Compound & Case & Theory & V per cation [Å^3] & Mean of the two in-plane normal stresses (positive in tension) [GPa] \\
\hline
antipolar o-Hf$_{0.5}$Zr$_{0.5}$O$_2$ (Pbca) with uncompensated V_O on 1.56% of O sites & 0% biaxial strain relative to the polar phase's (111) plane, lowest-energy orientation for this phase, one Hf$_{16}$Zr$_{16}$O$_{63}$ SQS cell & r2SCAN+rVV10 & 33.29 & 1.0 \\